Formula  Symmetry  Case  Theory  Result
gamma-P3N5  Imm2  -3.6% biaxial strain in the (001) plane, other dimensions held  DFT (LDA)  mean distance to the nearest neighbour 1.648 Å; shortest distance from N to its first shell of neighbours 1.561 Å; longest distance from N to its first shell of neighbours 1.701 Å
Hf3O8Zr  Pmm2, orthorhombic  (100) biaxial strain, ε∥ = +2.25%, ε⊥ = 0  DFT-PBEsol  mean distance to the nearest neighbour 2.060 Å; shortest distance from Zr to its first shell of neighbours 2.063 Å; longest distance from Zr to its first shell of neighbours 2.087 Å